Calculated properties

A Ta atom (bonded to 5 N) of intact adsorbed Ta(NMe2)5 on clean (001)-oriented C54 TiSi2 surface (surface concentration Γ = 0.64 nm⁻²) was studied in r2SCAN on r2SCAN+rVV10 geometries (remark: the thin slab distorts; the surface is metastable, as it has a lower form; at best metastable, as a reacted form is lower; a charge-transfer final state, so the main line may lie higher), where its net Bader charge of the core-ionized tantalum atom, core-hole charge included equals 2.17 e and its Bader electrons gained by the adsorbate upon core-hole creation (overestimates the charge transfer) equals 0.78.

Within r2SCAN meta-GGA, a Ta atom (bonded to 6 O at 1.80 to 2.33 Å; 4.0 Å into the amorphous Ta2O5 from the electrode's outer plane) in a stack of TiN(001)/a-Ta2O5/TiN(001) stack (remark: one small model of the interface) is found to have a ground-state net Bader charge on the tantalum atom of 2.95 e.

Within r2SCAN on r2SCAN+rVV10 geometries, a surface Ta atom (bonded to 3 N, and to O of the adsorbate; level with the adsorbate-free surface's top heavy atom) beside reacted MeOH (split into CH3O (on Ta) and H (on Ta)) on bare θ-TaN(0001), ending in Ta (surface concentration Γ = 1.12 nm⁻²) (remark: the surface is metastable, as it has a lower form; other products may be lower) is found to have a net Bader charge of the tantalum atom in the ground state of 1.06 e and a net Bader charge of the core-ionized tantalum atom, core-hole charge included of 0.45 e.

Vacancy-assisted Ta migration in Ru2Al3 (space group I4/mmm) (begun from Ta on an Ru site and an Ru vacancy, lowest pair configuration with Ta relocated to an Al site) was studied in r2SCAN meta-GGA, where its Q_B(Ta, TS) from Bader charge analysis equals 0.35 e, its transition-state tantalum magnetic moment equals 0 Bohr magnetons, its saddle-point relaxation volume equals 12.1 Å^3, its d_min(Ta-Al) at the TS equals 2.68 angstrom and its d_min(Ta-Ru) at the TS equals 2.75 angstrom.

A Ta atom (in C12H29N3Ta; bonded to 3 N, and to 3 O of the surface) of the adsorbed product of the step O-H* + Ta(NtBu)(NEt2)3 → O-Ta(NtBu)(NEt2)2* + HNEt2 on hydroxylated monoclinic HfO2(001), with 7.6 bridging OH per nm² (coverage 0.95 per nm²) was studied in r2SCAN on r2SCAN+rVV10 geometries (remark: the product may have lower forms), where its net Bader charge of the tantalum atom in the ground state equals 2.55 e, its net Bader charge of the core-ionized tantalum atom, core-hole charge included equals 2.36 e and its Bader electrons gained by the adsorbate upon core-hole creation (overestimates the charge transfer) equals 0.30.

Ta_i diffusion in iridium oxide (space group P4_2/mnm) was studied in r2SCAN meta-GGA (remark: a structure wasn't relaxed in its final electronic state), where its tantalum Bader net charge in the minimum-energy state equals 2.50 e, its local magnetic moment on Ta in the most stable configuration equals 0 Bohr magnetons, its defect relaxation volume in the ground state equals 14.7 Å^3, its closest Ta-O contact in the lowest-energy structure equals 2.04 angstrom and its closest Ta-Ir contact in the lowest-energy structure equals 2.50 angstrom.

Within r2SCAN meta-GGA, the Ta–vacancy complex (Ta_Zr–V_O) in m-zirconia (charge -1, on the O site with 4 Zr at 2.15 to 2.27 Å, atom: Ta with 6 O at 2.01 to 2.22 Å, part of the defect) (remark: the vacancy's electrons may be shared out unevenly) is found to have a net Bader charge on Ta in the ground state of 1.72 e.

Within r2SCAN meta-GGA, a Ta atom (bonded to 1 H at 1.88 Å, 1 O at 2.06 Å and 5 N at 2.11 to 2.40 Å; bonded to the added H; 0.4 Å outside the electrode's outer plane) at H on O's site (1.9 Å into the amorphous HfO2 from the electrode's outer plane) in a stack of amorphous HfO2 between TaN(001) electrodes with 4.8 more O per nm² (remark: one small model of the interface; the stack has a lower, rebuilt form; includes a wider rearrangement of the stack; atoms move off their sites) is found to have a ground-state net Bader charge on the tantalum atom of 2.21 e.

Within r2SCAN meta-GGA, Ta replacing Al in OsAl (space group Pm-3m) is found to have a net Bader charge of tantalum of 1.58 e, a Ta magnetic moment of 0 Bohr magnetons, a relaxation volume of 5.7 Å^3, a d_min(Ta-Os) of 2.65 angstrom and a d_min(Ta-Al) of 3.00 angstrom.

one Ta atom on substrate-free monolayer 1H-MoSe2 with a Mo-centred vacancy including three of its first-shell Se atoms (cut from the top face) (adsorption from the upper side, relaxed) was studied in r2SCAN+rVV10, where its Ta Bader charge equals 1.27 e, its Hirshfeld moment on Ta equals 0.17 Bohr magnetons, its total magnetization equals 1 Bohr magnetons, its d_min(Ta–Se) equals 2.52 angstrom and its d_min(Ta–Mo) equals 2.72 angstrom.